Calculated properties

Q: What does r2SCAN+rVV10 give for the reaction MoO2Cl2 → MoO2Cl* + Cl* at a full inhibitor layer of benzotriazole (bound by benzotriazole → C6H4N3* + ½ H2; 5.0 per nm²) on bare TiN(100) (1.78 nm² cell) (remark: not checked against measurements; its electronic state is in doubt)?
A: The TS energy relative to separated reactants is 2.24 eV, the transition-state energy relative to the adsorbed state is 2.72 eV and the shift of the transition-state energy by the inhibitor, inhibited less uninhibited surface, each at its best site is 6.19 eV.